Computed values

Compound & Symmetry & Method & Calculated band-gap energy [eV] \\
\hline
Ba3AlN3 & C2/m & DFT (r2SCAN) & 1.14 \\